DFT results

Task: estimate the HSE06 result for LiZnGaN2 (P-4m2).
Answer: mean atomic volume 10 Å³ per atom

Task: estimate the HSE06 result for BeAsP (Pna21).
Answer: net magnetization 0.0 Bohr magnetons per atom

Task: estimate the HSE06 result for ScWO4 (C2/m) (temperature: 300).
Answer: κL,c (300 K, BTE, HSE06) 10.54 W m⁻¹ K⁻¹

Task: estimate the r2SCAN result for the (101) CuSi2P3 surface (Cc).
Answer: surface energy 0.9 J/m2

Task: estimate the r2SCAN result for Ti2O2N (C2/c).
Answer: formation enthalpy -2.6 eV per atom

Task: estimate the r2SCAN+DMFT at 600 K with a fixed double counting, paramagnetic, with an assumed rate for phonons result for CaFeC (P42/nnm) (double counting: fixed, bands: r2scan, kelvin: 600).
Answer: electrical resistivity at 600 K from dynamical mean-field theory 156 uOhm cm

Q: What does r2SCAN give for LaLu(BO3)2 (P-1)?
A: The computed band gap Eg is 5.3 eV.

Q: What does r2SCAN give for the (101) Zr9S surface (Fddd) (remark: perhaps lowered by a distortion)?
A: The surface energy is 1.5 J/m2.